compound  symmetry  functional  optical absorption per unit volume of a small spherical particle in water between 400 and 700 nm [μm²/μm³]  optical absorption per unit volume of a small spherical particle in water between 700 and 1350 nm [μm²/μm³]
La6CuSe5  C2/m  r2SCAN+rVV10  25  12
hexagonal Mg₃PdIn₃Ge₂  P-62m  r²SCAN  10  2.7
Sr2RhAu3Sn4  P-4m2  r²SCAN  24  5.3
CaNiZn  Imma  r²SCAN  23  6.0
orthorhombic ZrCuAl  Imm2  r²SCAN  17  6.5
Pd5TlTe  P4/mmm  r²SCAN  19  3.8
trigonal Ca₂InGa₆  P-3m1  r²SCAN  11  3.1
cubic Pr₃Pt₃Sb₄  I-43d  r²SCAN  9.6  9.0
ScAgAl2  P4/mmm  r²SCAN  18  6.4
Sc5Ge2Bi2  Cmce  r²SCAN  13  5.0
monoclinic ScZrC  P2₁/c  r²SCAN  20  7.9
orthorhombic HfTaW₁₄  Cmmm  r²SCAN  11  4.2
hexagonal Pd₆Ge₂Sb  P-62m  r²SCAN  18  5.4
Ca2Rh3PdAs4  P-4m2  r²SCAN  28  6.4
tetragonal Mg₅Rh₂Ir  I4/mmm  r²SCAN  24  5.0
cubic Hf₆Os₇Al₁₆  Fm-3m  r²SCAN  19  5.9
tetragonal Ba₂Ir₃CuSb₄  P-4m2  r²SCAN  25  7.9
Mg5Ag4Al4  I4/m  r²SCAN  8.8  2.1
tetragonal Y₄GeSe₃  I4/mmm  r²SCAN  17  19
orthorhombic Mg₆Rh₅Ir  Immm  r²SCAN  27  4.6
Sc3Ir2Ga  P4/mmm  r²SCAN  18  4.4
tetragonal SrMgAgAu₂  I-4m2  r²SCAN  34  5.5
SrMgPt2Ga4  Amm2  r²SCAN  19  4.7
monoclinic Y₆SnSe₅  C2/m  r2SCAN+rVV10  20  21
tetragonal Ti₈Ni₃Ru  P4/mmm  r²SCAN  12  4.4
hexagonal Hf₂Cr₃Si  P6₃/mmc  r²SCAN  12  3.6
orthorhombic Sc₂NbRu₃  Cmmm  r²SCAN  9.1  4.9
monoclinic La₃Cu₄Ga₂  C2/m  r²SCAN  22  5.2
cubic Ba₂ZnFeO₆  Fm-3m  r2SCAN+U  19  7.3
tetragonal ErZn₁₂  I4/mmm  r²SCAN  8.0  3.8
CaAg12  I4/mmm  r²SCAN  52  1.3
monoclinic ordered AgGa₀.₇₅Al₀.₂₅  C2/m  r²SCAN  8.0  2.4